Simulation summary

crystal; symmetry; system; lab value; theory; result
rock-salt CsH; Fm-3m; -; density 3.42 g/cm³ (cubic, 298 K), cohesive energy 82 kcal/mol; r²SCAN; "D_calc 3.43 g cm⁻³; formation energy with respect to competing phases -70 meV per atom; cohesive energy 1.77 eV per atom"
trigonal LiIrS2; P-3m1; element: Li; -; r2SCAN+rVV10, harmonic; "min. optical phonon freq. at Γ (DFT-r2SCAN, neg. if imag.) 176 cm⁻¹; ω_max(Γ) (r2SCAN, no LO-TO splitting) 347 cm⁻¹; DFT (r2SCAN) frequency of the lowest-lying period-doubling lattice mode (imaginary taken as negative) 42 cm⁻¹; wavenumber of the largest imaginary mode at the r²SCAN level (written as negative, 0 if absent) 0 cm⁻¹; phonon cutoff frequency from r2SCAN 433 cm⁻¹; r²SCAN mean phonon frequency 254 cm⁻¹"
MoF3; Pm-3m; bands: r2scan; -; r²SCAN; "frontier d-band width W 1.88 eV; t_max (frontier d bands) 0.229 eV; on-site energy spread within the frontier d manifold 0.00 eV"
tetragonal Cs3BiCl6; P4_2/m; -; -; r2SCAN+rVV10; energy change on hydrolysis to give HCl 1.23 eV per H₂O
cubic Sr2CrVO6; Fm-3m; -; -; HSE; enthalpy of formation -2.72 eV per atom
cubic LiWS2; F-43m; -; -; r²SCAN; "shear modulus G 65.6 GPa; E-modulus 162 GPa"
tetragonal Na3Pd3Hg2; I-42d; -; -; r²SCAN; "D_calc 8.94 g cm⁻³; formation energy with respect to competing phases 0 meV per atom; cohesive energy 2.27 eV per atom; DOS at EF 0.22 per eV per atom"
tetragonal MgCN2; I-42d; -; -; GGA-PBE; bulk elastic modulus 234 GPa